At the RPBE-D3//r2SCAN+rVV10 level, Ta(NtBu)(NEt2)3 adsorbed on amorphous Al2O3 with 7.2 F per nm² (coverage 0.45 per nm², intact) (remark: not checked against measurements; one small patch, and a learned potential made the glass; the surface is metastable, as it has a lower form; a bond of the surface opens) shows an adsorption energy (negative if bound) of -1.90 eV. According to LAK on r2SCAN geometries, a Ga atom (with a share of the trapped electrons; neighbours O at 1.84, 1.86 and 1.92 Å; nearest metal In at 2.63 Å; 1.71 Å from the defect) at an O vacancy holding one H (charge -1; as H on metal; the missing O was bonded to 2 In, 1 Ga and 1 Zn; nearest metals Zn at 1.7 Å, Ga at 1.7 Å, In at 2.0 Å, In at 2.3 Å and Zn at 3.2 Å) in amorphous InGaZnO4 quenched at 3 K/ps (remark: such values missed their lab check; a learned potential made the glass; it may ionize in a larger cell; metals trap two of the electrons, and in HSE06 such forms are almost never as stable as charge +1) has a quadrupole coupling C_Q of ⁷¹Ga of 14.6 MHz and a field-gradient asymmetry η of 0.48. According to ωB97X-D3(BJ), gaseous [(AlF3)2]⁻ (doublet, rearranged, anion of: aluminium trifluoride dimer) has a least positive Hirshfeld charge on one Al atom of 0.37 e, a most positive Hirshfeld charge on one Al atom of 0.62 e, a least positive Hirshfeld charge on one F atom of -0.36 e, a most positive Hirshfeld charge on one F atom of -0.20 e, a lowest Hirshfeld spin population on one Al atom of 0.03 and a highest Hirshfeld spin population on one Al atom of 0.82. According to RPBE, the Σ39 (111) twist grain boundary in fcc Ir (remark: the same calculation in r2SCAN missed its lab check) has a grain boundary energy of 0.828 J/m².